Relaxed structures from a DFT study of interstitial H near the interface of amorphous HfO2 on monolayer WSe2

They can include metastable forms and reference structures, such as a clean host or a free molecule. Learned potentials proposed many of the starting structures, and made any amorphous part.

A periodic cell (H9Hf50O104Se32W16, charge -1), relaxed in r2SCAN+rVV10:
211
Lattice="13.1978 0 0 0 11.4296 0 0 0 20.1295" pbc="T T T"
Se 8.693 6.423 1.542
Se 2.068 0.683 1.622
Se 5.37 0.72 1.609
Se 8.709 0.695 1.56
Se 12.002 0.694 1.593
Se 0.438 3.545 1.591
Se 3.707 3.524 1.615
Se 7.025 3.541 1.555
Se 10.367 3.54 1.56
Se 2.075 6.411 1.609
Se 5.337 6.402 1.574
Se 12.014 6.396 1.592
Se 0.438 9.266 1.594
Se 3.701 9.304 1.612
Se 7.053 9.293 1.572
Se 10.362 9.277 1.576
W 8.701 2.604 3.217
W 7.038 5.459 3.199
W 10.345 5.45 3.219
W 5.38 8.337 3.213
W 8.7 8.326 3.221
W 7.057 11.194 3.238
W 2.065 2.585 3.283
W 5.387 2.621 3.266
W 11.986 2.597 3.261
W 0.427 5.446 3.267
W 3.71 5.443 3.258
W 2.082 8.322 3.271
W 11.989 8.304 3.254
W 0.429 11.16 3.285
W 3.731 11.181 3.287
W 10.345 11.177 3.251
Se 5.42 0.718 4.938
Se 8.699 0.714 4.909
Se 11.975 0.698 4.938
Se 3.713 3.547 4.93
Se 0.417 3.554 4.944
Se 7.072 3.576 4.879
Se 10.325 3.564 4.903
Se 2.062 6.413 4.917
Se 5.39 6.422 4.852
Se 8.684 6.407 4.861
Se 11.966 6.4 4.926
Se 0.428 9.251 4.945
Se 3.755 9.261 4.922
Se 7.042 9.272 4.886
Se 10.334 9.265 4.915
Se 2.076 0.681 4.961
H 2.881 5.465 7.082
H 5.923 6.505 7.083
O 5.436 3.399 7.311
H 8.466 6.981 7.364
H 0.28 0.236 7.576
O 3.546 5.915 7.616
O 0.002 10.75 7.74
O 0.871 2.027 7.777
O 10.9 2.478 7.875
O 3.101 9.294 7.902
O 6.167 6.193 7.969
O 8.36 7.696 8.006
O 3.999 0.93 8.248
Hf 5.947 1.693 8.152
O 7.953 1.307 8.486
O 13.044 4.97 8.46
O 1.004 7.654 8.469
Hf 12.621 3.093 8.659
Hf 4.964 4.641 8.797
Hf 2.998 7.541 8.85
O 11.847 8.565 8.864
O 5.993 11.139 9.024
Hf 2.356 1.819 9.053
O 10.601 6.312 9.057
O 3.159 3.702 9.244
Hf 0.494 9.584 9.209
Hf 4.053 10.411 9.241
Hf 9.948 8.191 9.348
O 5.097 8.517 9.292
Hf 9.847 1.995 9.423
Hf 12.686 6.629 9.508
Hf 6.798 7.464 9.512
O 2.03 11.28 9.642
O 8.716 3.738 9.696
O 5.776 2.844 9.766
O 9.84 11.189 9.785
O 8.075 9.157 9.879
Hf 7.785 11.187 9.943
O 4.004 6.14 10.113
O 11.688 1.344 10.319
O 0.801 2.87 10.256
O 6.401 5.373 10.311
O 2.33 8.942 10.339
O 11.271 3.657 10.39
O 1.453 6.172 10.605
Hf 9.876 5.155 10.698
O 8.763 6.993 10.789
O 13.061 10.662 10.936
Hf 2.216 4.385 10.988
O 13.11 8.132 11.046
O 8.357 1.441 11.118
O 3.015 1.721 11.11
Hf 7.238 3.349 11.139
O 10.464 8.954 11.225
O 11.579 6.119 11.37
O 4.212 10.682 11.357
Hf 11.134 11.083 11.421
O 6.354 7.812 11.582
O 7.056 10.444 11.749
Hf 1.751 11.241 11.738
Hf 12.576 2.659 11.852
Hf 5.098 6.098 11.851
Hf 1.723 7.792 11.956
Hf 8.394 8.691 12.149
O 8.735 4.352 12.209
O 6.277 1.885 12.289
O 3.687 4.677 12.285
O 3.754 7.829 12.327
Hf 4.396 1.235 12.448
O 0.83 4.18 12.431
Hf 11.714 7.703 12.617
Hf 5.217 9.33 12.633
O 0.732 1.29 12.707
O 11.239 1.244 12.788
O 6.166 4.416 12.764
O 9.351 10.655 12.898
O 1.432 9.602 12.972
Hf 7.632 0.507 13.162
O 2.945 0.212 13.395
O 11.744 3.743 13.376
O 0.496 7.081 13.437
O 11.925 9.629 13.511
O 9.787 8.113 13.553
O 5.595 11.286 13.616
O 8.533 2.24 13.805
O 7.048 8.797 13.77
O 3.704 2.559 13.89
O 5.081 6.468 13.927
O 8.111 6.226 14.017
Hf 7.744 4.176 14.122
O 11.489 6.257 14.134
Hf 0.033 5.084 14.172
Hf 10.496 2.418 14.282
Hf 4.472 4.408 14.372
Hf 1.933 1.671 14.459
O 2.757 5.525 14.593
O 4.557 9.088 14.59
Hf 0.451 9.668 14.788
Hf 10.257 10.026 14.815
H 6.187 2.877 14.868
O 0.66 3.177 14.881
O 9.624 4.262 15.14
Hf 6.634 7.261 15.09
O 7.705 11.245 15.098
Hf 9.798 6.493 15.167
Hf 3.386 7.299 15.237
O 10.153 0.663 15.322
O 6.401 5.007 15.442
O 1.329 11.338 15.41
Hf 5.587 10.656 15.56
O 1.779 8.502 15.716
O 12.037 10.412 15.861
O 10.252 8.339 15.973
O 11.496 2.575 16.108
O 13.1 5.216 16.218
O 4.257 3.907 16.402
O 5.089 7.165 16.385
O 2.305 2.101 16.468
O 8.03 6.872 16.479
O 6.095 1.053 16.622
O 6.609 9.33 16.643
O 8.129 2.839 16.716
O 3.998 11.063 16.831
Hf 8.311 0.734 16.884
Hf 0.22 3.229 16.931
Hf 6.214 3.466 16.924
Hf 11.397 0.537 17.13
O 10.261 5.785 17.087
O 2.854 6.633 17.076
O 9.683 10.546 17.117
O 12.673 7.957 17.188
Hf 10.085 3.702 17.256
Hf 1.973 0.173 17.415
O 0.091 1.176 17.588
Hf 1.531 7.99 17.845
Hf 10.784 8.79 17.893
O 9.935 1.655 17.971
Hf 3.255 3.139 18.027
O 6.401 5.167 18.095
Hf 12.299 6.065 18.084
O 11.876 4.006 18.227
Hf 4.696 6.533 18.216
O 1.37 9.965 18.288
Hf 5.125 0.541 18.39
O 1.444 3.759 18.37
Hf 8.111 6.426 18.361
O 7.363 0.046 18.54
O 5.276 2.632 18.558
Hf 7.038 9.441 18.568
O 8.805 8.381 18.651
O 11.784 10.468 18.652
O 3.148 1.179 18.775
H 12.747 10.345 18.793
O 8.94 4.528 18.892
O 6.402 7.509 18.939
O 3.526 8.108 18.933
O 0.79 6.576 18.992
O 3.613 4.996 19.093
O 11.052 7.233 19.102
H 2.679 5.289 19.172
H 4.001 8.944 19.166
O 5.248 10.156 19.208
H 8.379 3.938 19.415

A periodic cell (H9Hf50O104Se32W16, charge +1), relaxed in r2SCAN+rVV10:
211
Lattice="13.1978 0 0 0 11.4296 0 0 0 20.1295" pbc="T T T"
Se 6.994 3.508 1.536
Se 8.664 6.4 1.531
Se 2.03 0.644 1.631
Se 5.331 0.677 1.605
Se 8.678 0.656 1.552
Se 11.971 0.66 1.599
Se 0.401 3.509 1.591
Se 3.661 3.476 1.612
Se 10.339 3.506 1.552
Se 2.031 6.386 1.609
Se 5.303 6.377 1.559
Se 11.974 6.369 1.578
Se 0.402 9.235 1.601
Se 10.331 9.248 1.573
Se 3.66 9.274 1.621
Se 7.025 9.261 1.565
W 5.355 2.587 3.25
W 8.669 2.57 3.2
W 3.673 5.407 3.239
W 7.005 5.428 3.179
W 10.309 5.419 3.208
W 5.345 8.306 3.208
W 8.667 8.296 3.217
W 10.31 11.144 3.249
W 7.025 11.16 3.232
W 2.025 2.547 3.286
W 11.949 2.564 3.26
W 0.386 5.414 3.26
W 2.045 8.288 3.279
W 11.952 8.27 3.252
W 0.393 11.126 3.294
W 3.694 11.148 3.296
Se 5.354 6.381 4.83
Se 8.646 6.372 4.85
Se 5.393 0.694 4.933
Se 8.663 0.686 4.9
Se 11.936 0.667 4.941
Se 0.376 3.525 4.941
Se 3.683 3.516 4.917
Se 7.044 3.546 4.854
Se 10.283 3.533 4.892
Se 2.03 6.366 4.913
Se 11.926 6.364 4.919
Se 0.387 9.213 4.948
Se 3.721 9.223 4.935
Se 7.008 9.239 4.881
Se 10.298 9.232 4.914
Se 2.04 0.65 4.968
H 5.828 6.671 7.046
H 2.824 5.696 7.184
O 5.461 3.438 7.26
H 8.494 7.035 7.316
H 0.374 0.36 7.515
O 3.541 6.088 7.701
O 0.137 10.859 7.679
O 0.948 2.079 7.759
O 10.971 2.517 7.815
O 6.136 6.314 7.894
O 8.406 7.719 7.996
Hf 5.972 1.725 8.078
O 2.827 9.373 8.185
O 4.034 0.966 8.265
O 7.977 1.356 8.455
O 13.096 5.033 8.492
O 1.052 7.659 8.544
Hf 12.692 3.153 8.608
Hf 5.005 4.705 8.72
O 11.949 8.638 8.902
O 6.04 11.129 8.92
O 10.686 6.392 9.038
Hf 2.403 1.893 9.067
O 3.178 3.794 9.125
Hf 2.999 7.514 9.114
Hf 0.657 9.648 9.073
Hf 9.923 2.018 9.34
Hf 10.02 8.26 9.304
O 5.008 8.515 9.343
Hf 4.087 10.479 9.261
Hf 6.841 7.476 9.478
O 8.772 3.745 9.607
Hf 12.743 6.684 9.559
O 5.816 2.894 9.7
O 9.872 11.211 9.707
O 2.107 11.393 9.769
O 8.117 9.193 9.857
Hf 7.807 11.22 9.876
O 11.78 1.332 10.226
O 0.846 2.931 10.23
O 6.49 5.481 10.185
O 4.063 6.019 10.227
O 11.296 3.634 10.34
Hf 9.914 5.187 10.6
O 1.624 6.226 10.612
O 2.243 9.039 10.625
O 8.793 7.023 10.729
O 13.059 10.56 10.897
Hf 7.302 3.315 11.019
Hf 2.375 4.354 10.993
O 8.37 1.441 11.094
O 3.175 2.116 11.111
O 13.118 8.007 11.206
O 10.493 8.974 11.215
O 4.285 10.761 11.331
Hf 11.17 11.114 11.312
O 11.573 6.047 11.407
O 6.39 7.838 11.588
O 7.052 10.494 11.685
Hf 12.619 2.674 11.78
Hf 1.703 10.948 11.782
Hf 5.228 6.065 11.893
O 8.864 4.325 12.131
Hf 1.719 7.72 12.13
Hf 8.446 8.743 12.066
O 6.277 1.903 12.296
Hf 4.382 1.278 12.402
O 0.911 4.198 12.418
O 3.759 4.674 12.403
O 6.33 4.437 12.517
O 3.819 7.796 12.451
O 0.71 1.211 12.63
Hf 5.272 9.366 12.595
O 11.21 1.28 12.678
Hf 11.695 7.638 12.657
O 9.363 10.659 12.874
Hf 7.629 0.516 13.123
O 1.366 9.482 13.162
O 2.931 0.149 13.313
O 11.844 3.69 13.397
O 9.74 8.045 13.509
O 0.451 7.09 13.624
O 5.591 11.29 13.627
O 7.143 8.943 13.713
O 11.914 9.515 13.666
O 8.532 2.25 13.81
Hf 7.824 4.228 13.931
O 3.664 2.456 13.974
O 7.973 6.23 14.082
O 5.209 6.29 14.075
Hf 10.513 2.41 14.225
Hf 0.082 5.049 14.158
O 11.453 6.184 14.163
Hf 1.791 1.478 14.359
Hf 4.248 4.352 14.423
O 2.648 5.583 14.612
O 4.79 8.987 14.625
Hf 10.236 10.019 14.764
O 0.781 3.127 14.975
Hf 0.342 9.38 15.045
O 6.207 3.872 15.086
O 9.585 4.271 15.146
Hf 9.751 6.496 15.149
Hf 6.633 7.528 15.081
O 7.708 11.358 15.122
O 10.296 0.647 15.24
Hf 3.494 7.283 15.269
O 1.234 11.224 15.42
Hf 5.645 10.706 15.566
O 2.052 8.58 15.804
O 10.173 8.346 15.943
H 3.614 1.891 16.007
O 11.948 10.29 16.033
O 11.473 2.631 16.094
O 13.129 5.239 16.179
O 2.709 1.899 16.357
O 7.943 6.829 16.433
O 5.19 7.111 16.418
O 6.014 1.143 16.631
O 4.212 3.963 16.588
O 6.695 9.329 16.599
O 4.037 10.978 16.849
Hf 8.319 0.769 16.94
O 8.127 2.851 16.868
O 12.879 8.015 16.862
Hf 0.117 3.316 16.952
Hf 11.443 0.6 17.076
Hf 6.204 3.393 17.081
O 10.186 5.853 17.111
O 2.959 6.565 17.093
O 9.64 10.626 17.118
Hf 10.047 3.734 17.25
Hf 1.995 0.075 17.405
O 0.192 1.223 17.44
Hf 10.825 8.956 17.782
Hf 12.327 6.186 17.93
Hf 1.689 7.972 17.851
O 9.989 1.678 17.957
O 6.45 5.136 18.05
Hf 3.293 3.151 18.224
O 11.863 4.134 18.193
Hf 4.758 6.482 18.24
O 1.447 3.627 18.331
Hf 8.188 6.442 18.319
O 1.415 9.926 18.335
Hf 5.098 0.479 18.448
O 7.314 0.053 18.519
O 8.882 8.387 18.575
Hf 7.093 9.42 18.562
O 5.281 2.565 18.706
O 11.753 10.617 18.682
O 3.127 1.116 18.786
O 8.99 4.569 18.926
O 0.806 6.559 18.878
O 6.473 7.495 18.907
O 3.606 8.077 18.936
O 11.273 7.479 18.969
H 12.676 10.479 18.962
O 3.607 5.005 19.194
H 4.097 8.909 19.177
O 5.279 10.08 19.19
H 2.695 5.351 19.292
H 8.464 3.999 19.504

A periodic cell (H9Hf50O104Se32W16, net moment 1 μB), relaxed in r2SCAN+rVV10:
211
Lattice="13.1978 0 0 0 11.4296 0 0 0 20.1295" pbc="T T T"
Se 8.668 0.625 1.538
Se 6.992 3.475 1.535
Se 10.335 3.475 1.542
Se 8.654 6.364 1.529
Se 2.043 0.615 1.607
Se 5.334 0.645 1.611
Se 11.97 0.622 1.58
Se 3.678 3.446 1.603
Se 0.405 3.476 1.571
Se 5.307 6.338 1.564
Se 11.972 6.332 1.558
Se 2.046 6.351 1.587
Se 0.403 9.202 1.582
Se 3.67 9.233 1.598
Se 7.014 9.225 1.556
Se 10.324 9.211 1.56
W 8.672 2.534 3.196
W 11.954 2.523 3.243
W 0.404 5.39 3.24
W 3.671 5.361 3.239
W 7.006 5.387 3.187
W 10.302 5.394 3.198
W 11.954 8.228 3.234
W 5.347 8.276 3.206
W 8.665 8.26 3.211
W 7.025 11.12 3.23
W 10.3 11.116 3.234
W 2.024 2.518 3.271
W 5.36 2.562 3.256
W 2.037 8.252 3.262
W 0.409 11.1 3.275
W 3.692 11.101 3.285
Se 5.348 6.343 4.828
Se 11.94 0.629 4.924
Se 5.387 0.652 4.925
Se 8.664 0.651 4.897
Se 0.378 3.494 4.922
Se 3.682 3.477 4.924
Se 7.05 3.507 4.865
Se 10.292 3.5 4.88
Se 2.032 6.338 4.909
Se 8.649 6.341 4.852
Se 11.933 6.329 4.904
Se 0.386 9.184 4.932
Se 3.713 9.183 4.928
Se 7.009 9.203 4.882
Se 10.302 9.2 4.897
Se 2.042 0.621 4.957
H 5.7 6.776 7.075
O 5.472 3.454 7.251
H 2.716 5.628 7.379
H 8.503 6.975 7.35
H 0.383 0.373 7.55
O 3.499 6.096 7.702
O 0.147 10.866 7.679
O 0.955 2.111 7.76
O 11.004 2.513 7.825
O 6.075 6.375 7.87
O 8.41 7.698 7.984
Hf 5.972 1.75 8.116
O 2.846 9.399 8.177
O 4.031 0.99 8.261
O 7.98 1.371 8.449
O 13.129 5.072 8.468
O 1.053 7.7 8.55
Hf 12.708 3.199 8.631
Hf 5 4.735 8.717
O 11.945 8.656 8.898
O 6.037 11.155 8.932
O 10.697 6.398 9.038
Hf 2.406 1.92 9.084
O 3.18 3.82 9.125
Hf 2.998 7.549 9.148
Hf 0.654 9.677 9.117
Hf 10.019 8.263 9.306
Hf 4.078 10.506 9.28
Hf 9.954 2.027 9.367
O 5.003 8.542 9.358
Hf 6.836 7.489 9.478
O 8.802 3.763 9.606
Hf 12.746 6.713 9.568
O 5.813 2.927 9.706
O 9.889 11.224 9.722
O 8.117 9.202 9.825
O 2.101 11.421 9.77
Hf 7.826 11.232 9.873
O 6.497 5.498 10.135
O 0.86 2.95 10.235
O 4.071 6.023 10.231
O 11.761 1.357 10.291
O 11.33 3.671 10.321
Hf 9.937 5.198 10.634
O 1.648 6.281 10.606
O 2.263 9.064 10.611
O 8.789 7.028 10.714
O 13.076 10.605 10.919
Hf 7.328 3.338 11.011
Hf 2.381 4.398 11.01
O 8.395 1.457 11.081
O 3.19 2.117 11.119
O 13.12 8.051 11.193
O 10.489 8.977 11.204
O 11.587 6.094 11.405
O 4.261 10.803 11.351
Hf 11.178 11.113 11.374
O 6.386 7.842 11.567
O 7.058 10.502 11.665
Hf 12.643 2.686 11.821
Hf 1.735 11.055 11.817
Hf 5.228 6.064 11.906
O 8.889 4.312 12.143
Hf 1.703 7.781 12.139
Hf 8.443 8.743 12.057
O 6.306 1.94 12.291
O 0.881 4.299 12.37
O 3.772 4.676 12.417
O 3.813 7.812 12.431
Hf 4.397 1.348 12.462
O 6.386 4.484 12.468
O 0.766 1.28 12.643
Hf 5.266 9.387 12.569
O 11.258 1.274 12.745
Hf 11.676 7.692 12.673
O 9.377 10.668 12.838
Hf 7.665 0.521 13.113
O 1.372 9.56 13.143
O 2.961 0.21 13.367
O 11.806 3.745 13.356
O 9.701 8.006 13.473
O 0.413 7.217 13.649
O 11.853 9.583 13.627
O 5.636 11.331 13.611
O 7.117 8.921 13.683
O 8.557 2.235 13.816
Hf 7.798 4.185 13.948
O 3.665 2.528 14.018
O 7.936 6.186 14.103
O 5.181 6.279 14.078
Hf 0.072 5.108 14.16
O 11.449 6.216 14.161
Hf 10.543 2.446 14.261
Hf 1.853 1.562 14.462
Hf 4.18 4.42 14.511
O 2.552 5.676 14.538
O 4.752 9.03 14.569
O 0.705 3.193 14.821
Hf 10.154 10.091 14.819
O 6.139 3.761 15.017
Hf 0.305 9.437 15.01
O 9.59 4.26 15.133
Hf 9.731 6.482 15.14
Hf 6.607 7.53 15.069
O 7.851 11.229 15.056
Hf 3.419 7.363 15.242
O 10.261 0.697 15.309
O 1.191 11.278 15.43
Hf 5.649 10.709 15.53
O 2.007 8.668 15.802
O 10.159 8.349 15.906
O 11.933 10.321 16.002
O 11.526 2.629 16.109
O 13.146 5.213 16.184
O 7.937 6.868 16.41
O 5.118 7.226 16.375
O 2.213 2.128 16.465
O 6.26 1.001 16.608
O 6.678 9.32 16.556
O 4.268 4.449 16.665
O 4.024 11.094 16.728
H 4.472 2.183 16.775
Hf 8.359 0.738 16.934
O 8.128 2.843 16.869
Hf 0.279 3.234 16.905
O 12.829 8.026 16.894
Hf 6.146 3.292 17.032
O 2.859 6.62 17.03
Hf 11.442 0.58 17.137
O 10.188 5.833 17.089
O 9.673 10.577 17.112
Hf 10.092 3.716 17.27
Hf 1.975 0.165 17.386
O 0.104 1.197 17.631
Hf 10.822 8.876 17.77
Hf 12.357 6.117 17.944
Hf 1.657 8.022 17.866
O 9.996 1.671 18.003
Hf 3.31 3.13 18.043
O 6.485 5.099 17.965
Hf 4.712 6.336 18.097
O 11.897 4.1 18.204
Hf 5.111 0.565 18.343
O 1.482 3.779 18.348
Hf 8.145 6.411 18.282
O 1.423 9.986 18.34
Hf 7.021 9.386 18.52
O 8.833 8.365 18.583
O 7.4 11.409 18.552
O 11.762 10.517 18.692
O 3.151 1.153 18.765
O 5.393 2.576 18.813
O 8.991 4.557 18.941
O 0.775 6.64 18.94
O 6.409 7.43 18.87
O 3.593 7.983 18.93
H 12.714 10.396 18.88
O 11.227 7.388 18.974
H 4.095 8.813 19.12
O 5.231 10.141 19.121
O 3.626 4.951 19.226
H 2.688 5.222 19.284
H 8.368 3.953 19.369

A periodic cell (H9Hf50O104Se32W16, charge -1), relaxed in r2SCAN+rVV10:
211
Lattice="13.1978 0 0 0 11.4296 0 0 0 20.1295" pbc="T T T"
Se 6.99 3.49 1.545
Se 10.336 3.488 1.549
Se 8.658 6.378 1.535
Se 2.039 0.629 1.622
Se 8.673 0.64 1.552
Se 11.97 0.642 1.589
Se 5.333 0.662 1.613
Se 0.407 3.49 1.583
Se 3.674 3.462 1.615
Se 2.039 6.363 1.601
Se 5.307 6.353 1.566
Se 11.973 6.351 1.57
Se 0.405 9.216 1.592
Se 7.012 9.242 1.563
Se 10.326 9.227 1.566
Se 3.667 9.254 1.609
W 8.67 2.552 3.204
W 3.675 5.387 3.246
W 7.005 5.408 3.191
W 10.31 5.401 3.206
W 5.342 8.284 3.212
W 8.664 8.278 3.215
W 11.952 8.253 3.244
W 7.022 11.14 3.236
W 10.311 11.125 3.243
W 2.03 2.531 3.283
W 11.951 2.547 3.253
W 5.356 2.568 3.262
W 0.389 5.397 3.253
W 2.047 8.268 3.27
W 0.396 11.11 3.284
W 3.696 11.127 3.295
Se 5.351 6.362 4.837
Se 11.939 0.648 4.933
Se 5.391 0.67 4.94
Se 8.667 0.665 4.9
Se 0.378 3.508 4.934
Se 3.68 3.497 4.926
Se 7.048 3.524 4.864
Se 10.29 3.514 4.891
Se 11.93 6.348 4.913
Se 2.028 6.351 4.911
Se 8.651 6.357 4.853
Se 0.389 9.197 4.939
Se 3.716 9.203 4.933
Se 7.007 9.219 4.882
Se 10.299 9.214 4.907
Se 2.039 0.632 4.963
H 5.757 6.712 7.054
O 5.462 3.439 7.263
H 2.775 5.69 7.25
H 8.49 7.002 7.321
H 0.375 0.362 7.549
O 3.518 6.098 7.716
O 0.133 10.862 7.71
O 0.954 2.094 7.773
O 10.999 2.5 7.835
O 6.1 6.34 7.88
O 8.405 7.699 7.987
Hf 5.971 1.728 8.101
O 2.832 9.388 8.197
O 4.031 0.973 8.276
O 7.978 1.356 8.457
O 13.121 5.056 8.488
Hf 12.706 3.181 8.632
O 1.05 7.683 8.559
Hf 4.999 4.714 8.722
O 11.942 8.64 8.907
O 6.036 11.137 8.935
O 10.693 6.384 9.045
Hf 2.404 1.904 9.091
O 3.178 3.803 9.137
Hf 0.654 9.663 9.124
Hf 2.993 7.53 9.151
Hf 10.016 8.249 9.304
Hf 4.077 10.491 9.288
Hf 9.948 2.014 9.37
O 5.002 8.526 9.362
Hf 6.835 7.471 9.478
O 8.797 3.748 9.612
Hf 12.741 6.699 9.575
O 5.816 2.903 9.705
O 9.884 11.21 9.727
O 8.115 9.189 9.835
O 2.1 11.408 9.786
Hf 7.82 11.219 9.877
O 6.491 5.48 10.15
O 0.857 2.933 10.241
O 4.068 6.012 10.236
O 11.759 1.34 10.293
O 11.322 3.653 10.33
Hf 9.932 5.182 10.638
O 1.645 6.267 10.615
O 2.257 9.052 10.628
O 8.782 7.013 10.713
O 13.069 10.587 10.93
Hf 7.318 3.323 11.014
Hf 2.379 4.383 11.012
O 8.388 1.442 11.09
O 3.188 2.109 11.129
O 13.116 8.034 11.202
O 10.485 8.963 11.206
O 11.581 6.078 11.412
O 4.264 10.788 11.359
Hf 11.172 11.1 11.375
O 6.383 7.827 11.572
O 7.052 10.489 11.671
Hf 12.639 2.669 11.821
Hf 1.726 11.03 11.829
Hf 5.225 6.051 11.911
O 8.882 4.302 12.148
Hf 1.7 7.765 12.149
Hf 8.439 8.728 12.057
O 6.298 1.925 12.297
O 0.876 4.281 12.372
O 3.768 4.663 12.42
O 3.811 7.799 12.442
Hf 4.391 1.331 12.468
O 6.378 4.466 12.475
O 0.759 1.261 12.648
Hf 5.267 9.373 12.577
O 11.25 1.261 12.745
Hf 11.672 7.678 12.678
O 9.373 10.654 12.841
Hf 7.659 0.508 13.117
O 1.363 9.538 13.156
O 2.955 0.192 13.373
O 11.798 3.733 13.352
O 9.694 7.983 13.469
O 11.846 9.563 13.643
O 5.632 11.316 13.62
O 0.406 7.195 13.652
O 7.118 8.907 13.688
O 8.551 2.223 13.818
O 3.658 2.513 14.021
Hf 7.791 4.171 13.953
O 7.926 6.171 14.111
O 5.179 6.265 14.085
Hf 0.064 5.093 14.155
O 11.442 6.202 14.164
Hf 10.537 2.437 14.261
Hf 1.845 1.545 14.468
Hf 4.175 4.405 14.515
O 2.549 5.664 14.536
O 4.755 9.017 14.575
O 0.695 3.174 14.817
Hf 10.142 10.087 14.825
O 6.132 3.743 15.018
Hf 0.291 9.412 15.035
O 9.585 4.248 15.13
Hf 9.724 6.471 15.141
Hf 6.606 7.522 15.08
O 7.852 11.219 15.058
Hf 3.42 7.349 15.242
O 10.262 0.689 15.305
O 1.179 11.265 15.437
Hf 5.641 10.698 15.543
O 2.018 8.662 15.797
O 10.15 8.341 15.904
O 11.919 10.313 16.012
O 11.518 2.623 16.107
O 13.147 5.202 16.175
O 7.936 6.858 16.418
O 5.117 7.218 16.379
O 2.207 2.121 16.463
O 6.252 0.993 16.609
O 6.677 9.316 16.568
O 4.264 4.442 16.662
O 4.013 11.092 16.727
H 4.466 2.178 16.782
Hf 8.348 0.735 16.939
O 8.121 2.839 16.863
Hf 0.274 3.225 16.903
O 12.842 8.024 16.859
Hf 6.14 3.289 17.04
O 2.859 6.608 17.028
Hf 11.435 0.577 17.14
O 10.19 5.822 17.08
O 9.66 10.576 17.106
Hf 10.086 3.712 17.271
Hf 1.97 0.16 17.39
O 0.096 1.192 17.632
Hf 10.806 8.877 17.77
Hf 12.357 6.112 17.928
Hf 1.663 8.017 17.863
O 9.987 1.667 18
Hf 3.305 3.128 18.048
O 6.479 5.098 17.963
Hf 4.708 6.334 18.105
O 11.895 4.096 18.194
O 1.477 3.778 18.338
Hf 8.137 6.41 18.297
O 1.416 9.979 18.331
Hf 5.103 0.567 18.351
Hf 7.014 9.389 18.542
O 8.831 8.365 18.576
O 7.395 11.411 18.557
O 11.742 10.518 18.694
O 3.145 1.152 18.764
O 5.391 2.576 18.813
O 8.99 4.557 18.934
O 0.771 6.635 18.919
O 6.406 7.429 18.87
O 11.229 7.386 18.948
O 3.591 7.983 18.918
H 12.685 10.401 18.916
H 4.086 8.812 19.129
O 5.218 10.137 19.101
O 3.625 4.947 19.22
H 2.692 5.222 19.313
H 8.4 3.961 19.414
